According to r2SCAN+rVV10, UO$_{2}$(NO$_{3}$)$_{2}$·6H$_{2}$O in Cmc2$_{1}$, #36 has a ⟨q$_{Bader}$⟩(N) of 0.90 e, a ⟨q$_{Bader}$⟩(H) of 0.65 e, a ⟨q$_{Bader}$⟩(U) of 3.08 e and a ⟨q$_{Bader}$⟩(O) of -0.90 e.
At the r2SCAN meta-GGA level, ordered Rb$_{0.5}$K$_{0.5}$C in Pnma, #62 shows an average atomic basin volume of rubidium from Bader analysis of 30.7 Å3, an average atomic basin volume of potassium from Bader analysis of 22.1 Å3 and an average atomic basin volume of carbon from Bader analysis of 24.2 Å3.
According to r2SCAN meta-GGA, Pd$_{9}$SrAs$_{2}$ in I4$_{1}$/amd, #141 has a Sr 4d projected DOS at the Fermi level (states/eV per Sr atom) of 0.18, a Pd 4d projected DOS at the Fermi level (states/eV per Pd atom) of 0.34, an As 4s projected DOS at the Fermi level (states/eV per As atom) of 0.059 and an As 4p projected DOS at the Fermi level (states/eV per As atom) of 0.51.
At the r2SCAN meta-GGA level, Rh$_{3}$Sc$_{3}$GeAs$_{2}$ in P$\bar{6}$2m, #189 shows a N(E$_{F}$) of 0.55 per eV per atom.
At the r2SCAN meta-GGA level, antimony-121 Mössbauer spectra of AlBa$_{3}$Sb$_{2}$O$_{9}$ in P$\bar{3}$m1, #164 shows an isomeric shift of Sb referred to InSb of 2.26 mm/s, an e²qQ for Sb of 0.57 mm/s, an EFG tensor eigenvalue V$_{zz}$ for Sb of -1.29 ×10²¹ V/m² and an asymmetry parameter η of the Sb EFG tensor of 0.00.
According to r2SCAN meta-GGA, In$_{3}$Lu in Pm$\bar{3}$m, #221 (remark: metallic, and in good metals electrons carry most of the heat) has a bulk/shear modulus ratio of 2.53, a longitudinal wave velocity of 3.24 km s⁻¹, a transverse wave speed c$_{T}$ of 1.65 km s⁻¹, a v$_{m}$ of 1.85 km s⁻¹, a T$_{Debye}$ of 191 K and a glass limit of κ$_{lat}$ of 0.44 W/(m·K). When In3Lu (Pm-3m) is measured, the Debye temperature is 151 K (single crystal, Grüneisen-Bloch fit to resistivity).
At the r2SCAN meta-GGA level, Ru$_{3}$Hf$_{2}$Sc in P$\bar{3}$m1, #164 shows a bare intraband plasma frequency ħω_p of 5.39 eV, a lowest bulk plasmon energy of 12.21 eV, an absorptance averaged over the solar spectrum in the opaque limit of 47 %, a visible transmittance T$_{vis}$ at a film thickness of 10 nm of 25 %, a spectral width of the hyperbolic regime of 0.00 eV and a ⟨ε$_{2}$^inter⟩ (800–2500 nm) of 11.
According to r2SCAN meta-GGA, AgPd$_{5}$La$_{6}$ in Immm, #71 has a La 5d orbital occupancy per atom of 2.1, a barycentre of the filled part of the La 5d band referenced to the Fermi energy of -2.21 eV, a La 4f orbital occupancy per atom of 0.2, a barycentre of the filled part of the La 4f band referenced to the Fermi energy of -2.06 eV, a Pd 4d orbital occupancy per atom of 9.2 and a barycentre of the filled part of the Pd 4d band referenced to the Fermi energy of -3.28 eV.
At the r2SCAN+rVV10 level, C15H17F2NO in P-1 shows a VB1–VB2 splitting of 0.10 eV.
According to r2SCAN+rVV10, Bi$_{2}$Pd$_{4}$Ba$_{3}$ in C2/m, #12 has a real dielectric function ε$_{1}$(633 nm) of 3.4 and a dielectric loss factor ε″ at 633 nm wavelength of 13.
At the r2SCAN+rVV10 level, Mg2ICl3 in P-3m1 shows an electron effective mass for density of states calculations of 0.36 m_0, a conduction-band effective DOS at 300 K of 5.5e+18 cm⁻³, an energy offset of the second conduction band from the first of 0.59 eV, a valence-band hole effective mass of 2.3 m_0, a density of states effective mass of holes of 6.6 m_0 and an effective density of states for holes at T = 300 K of 4.2e+20 cm⁻³.
According to r2SCAN meta-GGA, Cs2(H3PO4)(SeO4) in P21/c has an EFG tensor eigenvalue V$_{zz}$ for P of -4.72 ×10²¹ V/m², an asymmetry parameter η of the P EFG tensor of 0.18, an EFG tensor eigenvalue V$_{zz}$ for Se of -2.50 ×10²¹ V/m² and an asymmetry parameter η of the Se EFG tensor of 0.46.